DFT results

AgBO2 in Cc, monoclinic, nickel-for-boron substitution; the study of a defect (r2SCAN, against HSE06's band edges); defect formation energy for a midgap Fermi level, minimized over the allowed atomic chemical potentials: 1.24 eV; formation energy of the defect on its preferred site (Fermi level at midgap, most favourable chemical potentials): 1.24 eV
Cd2SnGeAs4 in I-4, tetragonal, interstitial sulfur atom; the study of a defect (r2SCAN+rVV10, against HSE06's band edges); defect formation energy for a midgap Fermi level, minimized over the allowed atomic chemical potentials: 2.14 eV; midgap interstitial formation energy E_form relative to the elemental phase: 0.92 eV
Ba5Sc6O14 in Cmc21, orthorhombic, interstitial chlorine atom; the study of a defect (r2SCAN, against HSE06's band edges, with one trapped carrier's self-interaction removed); defect formation energy for a midgap Fermi level, minimized over the allowed atomic chemical potentials: 0.56 eV; midgap interstitial formation energy E_form relative to the elemental phase: -2.08 eV
beta-CdP2 in P43212, tetragonal, chromium-for-phosphorus substitution; the study of a defect (r2SCAN, against HSE06's band edges); defect formation energy for a midgap Fermi level, minimized over the allowed atomic chemical potentials: 3.06 eV; formation energy of the defect on its preferred site (Fermi level at midgap, most favourable chemical potentials): 3.06 eV